DFT results

Cs₅AuAs₂ (space group R-3m) was studied in DFT (r2SCAN), where its hole effective mass mh* harmonically averaged over directions equals 0.780 mₑ. Within DFT (r2SCAN), zinc-blende beryllium polonide (space group F-43m) is found to have a hole effective mass mh* harmonically averaged over directions of 0.195 mₑ. Within HISS, Cs2HOCl (space group P21/m) (remark: doubtful) is found to have a hole effective mass mh* harmonically averaged over directions of 3.295 mₑ. ordered CdSe₀.₂Te₀.₈ (space group I-4m2) was studied in DFT (r2SCAN), where its hole effective mass mh* harmonically averaged over directions equals 0.219 mₑ. Within GLLB-SC, ordered ZnTe₀.₇₅Se₀.₂₅ (space group R-3m) is found to have a hole effective mass mh* harmonically averaged over directions of 0.381 mₑ. CuAgZnBr₄ (space group P222) was studied in GFN1-xTB (tight binding) (remark: doubtful: it relaxed to a cell whose proportions differ from the given one's by over 8%), where its hole effective mass mh* harmonically averaged over directions equals 2.745 mₑ, its VRH shear modulus G equals 6.08 GPa, its Hill Young's modulus EH equals 16.48 GPa, its maximum phonon frequency at Γ (simulation cell) equals 188.4 cm^-1, its enthalpy of mixing ΔH_mix from the P-42m end members Cu₂ZnBr₄ and Ag₂ZnBr₄ equals -9.533 meV/atom and its Poisson's ratio (Voigt–Reuss–Hill average) equals 0.356. Within rVV10, a sheet of CdAt2 (space group R-3m) (4 layers) (remark: doubtful) is found to have a hole effective mass mh* harmonically averaged over directions of 0.626 mₑ. Within rVV10, CaThBr₆ (space group Pmma) is found to have a hole effective mass mh* harmonically averaged over directions of 0.965 mₑ, a VRH shear modulus G of 11.26 GPa, a Hill Young's modulus EH of 29.74 GPa and a Poisson's ratio (Voigt–Reuss–Hill average) of 0.321.